Crystal & Symmetry & System & Functional & Result \\
\hline
monoclinic hafnium oxide & - & Si replacing Hf paired with Si replacing Hf, charge +1, C1 symmetry & HSE06 at r²SCAN's lattice & ⟨d(Si–O)⟩ over 3 neighbours for the defect's Si with the shorter nearest O separation (96-site supercell, one k-point) 1.655 Å; mean distance from Si to 4 O neighbours for the defect's Si with the longer distance to its nearest O, 96-site cell, one k-point 1.738 Å \\
monoclinic zirconia & P21/c & Si replacing Zr paired with Ca replacing Zr, charge -2, C1 symmetry & PBEsol at r²SCAN's lattice & average distance between the defect Si atom and 3 neighboring O atoms 1.661 Å \\